Calculated properties

## monoclinic KSi₂O₅H [C2/m]
r2SCAN results
electronic permittivity: 2.26
lowest optical vibration at Γ: 53 cm⁻¹
highest vibration at Γ, with the longitudinal shift: 1940 cm⁻¹

## AlTa3O9 [P-6c2]
r2SCAN results
electronic permittivity: 2.65
lowest optical vibration at Γ: -48 cm⁻¹
highest vibration at Γ, with the longitudinal shift: 1008 cm⁻¹